* CoAg2Al2 (R3m), (11-20) surface, 7.0 Å film: MACE-MPA-0 (machine-learned potential) surface energy 0.94 J/m²
* Cd2SrGe2 (I4/mmm, no. 139), (1 0 0) surface, thickness t = 8.9 Å: r2SCAN+SOC surface energy 0.73 J/m²
* WZrSi (Pnma, no. 62), (1 0 0) surface, thickness t = 10.4 Å: DFT-PBEsol surface energy 3.34 J/m²
* HgK2Te2 (C2/m, no. 12), (0 1 0) surface, thickness t = 14.1 Å: r2SCAN+D3(BJ)-ATM surface energy 0.19 J/m²
* AlAu2Zr (P6_3/mmc, no. 194), (10-10) surface, thickness t = 11.5 Å: PET-OMat-S (machine-learned potential) surface energy 1.54 J/m²
* Sn4Au5 (I4/m, no. 87), (1 1 0) surface, thickness t = 14.4 Å: WC (remark: doubtful: it includes the strain energy of another functional's geometry) surface energy 0.58 J/m²
* BaAl2Ge2 (I4/mmm), (101) surface, 12.1 Å film: SevenNet-l3i5 (machine-learned potential) surface energy 0.49 J/m²
* In3AuTi4 (P4/mmm, no. 123), (1 1 0) surface, thickness t = 10.4 Å: DFT-PBEsol surface energy 1.49 J/m²
* CeSF (cerium fluorosulfide) (P4/nmm, no. 129), (1 0 0) surface, thickness t = 13.6 Å: DFT-PBEsol surface energy 0.84 J/m²
* AlNiTi2 (I4/mmm, no. 139), (1 0 0) surface, thickness t = 6.2 Å: optPBE-vdW (remark: doubtful: it includes the strain energy of another functional's geometry) surface energy 1.88 J/m²
* Ir4Ru5 (I4/mmm, no. 139), (1 0 0) surface, thickness t = 8.0 Å: PET-MAD-S 1.6 (machine-learned potential) surface energy 3.08 J/m²
* Rh4WMg3 (I4/mmm, no. 139), (1 0 0) surface, thickness t = 4.3 Å: DFT (r2SCAN) surface energy 1.72 J/m²
* RhRuTi2 (Fm-3m, no. 225), (1 1 0) surface, thickness t = 8.6 Å: hybrid DFT (HSE06) (remark: doubtful: it includes the strain energy of another functional's geometry) surface energy 2.05 J/m²
* Heusler ZrNi2Ga (Fm-3m), (110) surface, 4.3 Å film: r2SCAN+SOC surface energy 1.66 J/m²
* Hg3SnSe4 (I-42m, no. 121), (1 0 0) surface, thickness t = 9.4 Å: hybrid DFT (HSE06) (remark: doubtful: it includes the strain energy of another functional's geometry) surface energy 0.26 J/m²
* ordered Hf0.8Ti0.2N (I4/m, no. 87), (1 1 0) surface, thickness t = 19.9 Å: DFT-PBEsol surface energy 2.51 J/m²
* MnMo5Nb6 (Immm, no. 71), (0 0 1) surface, thickness t = 20.2 Å: vdW-DF3-opt1 (remark: doubtful: it includes the strain energy of another functional's geometry) surface energy 2.88 J/m²
* W2Ta (C2/m, no. 12), (0 0 1) surface, thickness t = 12.1 Å: EAM (force field) surface energy 2.67 J/m²
* CuNi (R-3m, no. 166), (10-11) surface, thickness t = 4.3 Å: MEAM (force field) surface energy 1.51 J/m²
* NbTiCN (C2/m, no. 12), (1 0 0) surface, thickness t = 8.7 Å: DFT-PBEsol surface energy 1.64 J/m²
* Ag5BiTe6 (C2/m), (010) surface, 18.6 Å film: SCAN+rVV10 (remark: doubtful: it includes the strain energy of another functional's geometry) surface energy 0.56 J/m²
* FeGe2 (iron digermanide) (I4/mcm, no. 140), (1 0 0) surface, thickness t = 11.6 Å: hybrid DFT (HSE06) (remark: doubtful: it includes the strain energy of another functional's geometry) surface energy 1.39 J/m²
* Pt4Rh3Ru2 (C2/m, no. 12), (1 0 0) surface, thickness t = 16.4 Å: DFT (r2SCAN) surface energy 2.91 J/m²
* Cd6SSe4Te (C2, no. 5), (1 0 0) surface, thickness t = 12.9 Å: Stillinger-Weber (force field) surface energy 0.76 J/m²
* RuTi2B2 (P4/mbm, no. 127), (1 0 0) surface, thickness t = 8.7 Å: DFT-PBEsol surface energy 3.86 J/m²
* AuHfN (I4/mmm, no. 139), (1 0 0) surface, thickness t = 3.9 Å: DFT-PBEsol surface energy 1.40 J/m²
* Ni7Ti6 (R-3m, no. 166), (10-11) surface, thickness t = 12.1 Å: DFT (LDA) (remark: doubtful: it includes the strain energy of another functional's geometry) surface energy 2.73 J/m²
* PbTiO3 (C2/m), (010) surface, 5.7 Å film: DFT-PBEsol surface energy 0.66 J/m²
* CuNiCo2 (P3m1, no. 156), (11-20) surface, thickness t = 7.4 Å: hybrid DFT (HSE06) (remark: doubtful: it includes the strain energy of another functional's geometry) surface energy 1.53 J/m²
* Ga3Co2V (P4/mmm, no. 123), (1 1 0) surface, thickness t = 7.9 Å: DFT-PBEsol surface energy 1.78 J/m²
* AgPtLa2Mg4 (Amm2, no. 38), (1 1 0) surface, thickness t = 5.8 Å: hybrid DFT (HSE06) (remark: doubtful: it includes the strain energy of another functional's geometry) surface energy 1.04 J/m²
* Ir8V (I4/mmm, no. 139), (1 1 0) surface, thickness t = 11.4 Å: hybrid DFT (HSE06) (remark: doubtful: it includes the strain energy of another functional's geometry) surface energy 3.20 J/m²